Computed values

r2SCAN gives rhombohedral LiTi2V2O6 (R-3, no. 148) (remark: the magnetic order is undecided) a net magnetization of 0.00 Bohr magnetons per atom. r2SCAN+rVV10 predicts that monoclinic ScCrF5 (C2/c, no. 15) (remark: the magnetic order is undecided) has a net magnetization of 0.57 Bohr magnetons per atom. r2SCAN gives tetragonal Li2BaOs2O7 (I4/mmm, no. 139) a net magnetization of 0.00 Bohr magnetons per atom. When Mn0.5Cr0.5O2 (alloy, orthorhombically distorted rutile, CaCl2 type, Pnnm) is measured, the saturation moment per atom is 0.107 μB. r2SCAN+U predicts that monoclinic MnCrO4 (P2_1/c, no. 14) has a net magnetization of 0.83 Bohr magnetons per atom. rev-vdW-DF2 gives monoclinic NaSbS2 (Cc, no. 9) a net magnetization of 0.00 Bohr magnetons per atom. r2SCAN gives orthorhombic Nd2SnS5 (Pbam, no. 55) (remark: 4f moments left out) a net magnetization of 0.00 Bohr magnetons per atom. HSE06 gives monoclinic Mg2ZnN2 (Cc, no. 9) a net magnetization of 0.00 Bohr magnetons per atom. r2SCAN predicts that cubic KAuBr2 (Pa-3, no. 205) has a net magnetization of 0.00 Bohr magnetons per atom. r2SCAN+U gives trigonal Rb2FeO4 (P-3m1, no. 164) a net magnetization of 0.00 Bohr magnetons per atom. r2SCAN gives hexagonal Ta2Be3C4 (P6_3/mmc, no. 194) a net magnetization of 0.00 Bohr magnetons per atom. PBE predicts that monoclinic Ag2MnTeO6 (P2_1/c, no. 14) has a net magnetization of 0.00 Bohr magnetons per atom. r2SCAN gives tetragonal Pb2TiReO6 (I4/m, no. 87) a net magnetization of 0.00 Bohr magnetons per atom.